Cl-terminated Si(100)-(2×1), one Cl per dimer atom, etch step (*Si)2(*SiCl)GeCl + Cl2(g) → (*Si)(*SiCl)GeCl2 + *SiCl (Cl2 breaking the Ge-Si back bond; Ge in place of the reacting Si atom), 1.18 nm^2 surface supercell by rev-vdW-DF2//r2SCAN+rVV10 (remark: not checked against measurements) -> adsorption energy E$_{ads}$ prior to reaction, with negative values for exothermic adsorption -0.17 eV, reaction energy with the separated reactants as the zero of energy -1.22 eV
SiO$_{2}$(101) surface (α-cristobalite) bearing 4.9 OH/nm² as single silanols, reaction O-SiH2(NHtBu)* + NH3 → O-SiH2(NH2)* + tBuNH2 (co-reactant's ligand exchange; following O-H* + SiH2(NHtBu)2 → O-SiH2(NHtBu)* + tBuNH2; the grafted Si is bonded to one O of the surface), periodic surface cell, 1.63 nm² by HSE06-D3(BJ)//r2SCAN+rVV10 (remark: not checked against measurements) -> E$_{ads}$ of the unreacted molecule (negative = bound) -0.68 eV, overall reaction energy, from separated reactants to separated products 0.45 eV, energy of the separated products relative to the separated reactants, at the best site found 0.17 eV